First-principles data

When a Si dangling bond back-bonded to three O atoms near the interface of SiO$_2$ on Si$_{0.75}$Ge$_{0.25}$(001) strained to Si (distance from interface 2 into the amorphous SiO$_2$: 3.6 Å) is calculated with TASK (remark: one site in one model; one charge is only metastable; the same calculation in HSE06 missed its lab check), the (+1/0) charge transition level above the VBM of Si$_{0.75}$Ge$_{0.25}$ is -0.55 eV and the (0/-1) charge transition level above the VBM of Si$_{0.75}$Ge$_{0.25}$ is 1.55 eV. When a Si dangling orbital (•Si≡Ge2Si) in the near-interface region of HfO$_2$/SiO$_2$ on (001)-oriented Si$_{0.75}$Ge$_{0.25}$ strained to the Si lattice (0.6 Å deep in Si$_{0.75}$Ge$_{0.25}$ from interface 4, the bottom (001) face of Si$_{0.75}$Ge$_{0.25}$ in contact with SiO$_2$) is calculated with hybrid DFT (HSE06) (remark: one site in one model; this method failed its lab check on Si and SiC), the (0/-1) charge transition level above the VBM of Si$_{0.75}$Ge$_{0.25}$ is 0.49 eV.